Ga2Te3 (Cc) was studied in r2SCAN+rVV10, where its 4s orbital population per Ga atom (occupied states) equals 1.2, its Ga 4s-band center vs. VBM (occupied states) equals -7.27 eV, its 4p orbital population per Ga atom (occupied states) equals 1.9, its 5s orbital population per Te atom (occupied states) equals 1.7, its Te 5s-band center vs. VBM (occupied states) equals -11.17 eV and its 5p orbital population per Te atom (occupied states) equals 4.2.
Within r²SCAN, Ni2Si (Pmmn, no. 59) (remark: metallic, and in good metals electrons carry most of the heat) is found to have a carrier thermal conductivity at 300 K according to the Wiedemann–Franz law of 63 W m-1 K-1, a B/G ratio of 2.60, a compressional wave velocity of 6.57 km/s, a transverse sound velocity of 3.31 km/s, a mean acoustic wave velocity of 3.71 km/s, a Debye characteristic temperature of 501 K and a minimum lattice thermal conductivity κ_min of 1.5 W m-1 K-1.
C6H8N2O3S (P21/c) was studied in r2SCAN+rVV10, where its energy offset between the first and second valence bands equals 0.00 eV.
Within r2SCAN+rVV10, zincblende GaBi is found to have an interband imaginary permittivity ε″ at 3 eV of 16 and an interband imaginary permittivity ε″ at 5 eV of 9.6.
CoPtS4 (C2/m) was studied in r2SCAN+rVV10, where its ρλ along the worst axis equals 44.1 ×10⁻¹⁶ Ω m².
Within r2SCAN+rVV10, Sr2Au4SnSb3 (P-4m2) is found to have an average interband contribution to Im(ε) in the 800–2500 nm range of 24.
C10H6ClNO2 (P21/c, no. 14) was studied in r2SCAN+rVV10, where its 2p orbital population per N atom (occupied states) equals 3.3, its N 2p-band center vs. VBM (occupied states) equals -3.69 eV, its 3p orbital population per Cl atom (occupied states) equals 5.1 and its Cl 3p-band center vs. VBM (occupied states) equals -2.82 eV.
As measured, HfSe3 (P21/m) has an optical gap of 1.02 eV (ZrSe3 type, diffuse reflectance spectroscopy). HfSe3 (P21/m, no. 11) was studied in HSE06, where its calculated E_g equals 0.95 eV.
KNpO2(CO3) (P63/mmc, no. 194) was studied in r2SCAN+U, where its maximum spin moment within an atomic sphere equals 1.55 μB.
LaPd2Ga5 (Immm, no. 71) was studied in r²SCAN, where its elastic tensor component C44 equals 33.9 GPa, its elastic tensor component C55 equals 34.2 GPa and its elastic tensor component C66 equals 54.2 GPa.
Within HSE06, Ag2MgAlS4 (I-4) is found to have a calculated bandgap E_g for a single spin orientation of 3.37 eV.
C4H4CuIN2S (P-1, no. 2) was studied in r2SCAN+rVV10, where its electron band mass equals 5.80 mₑ.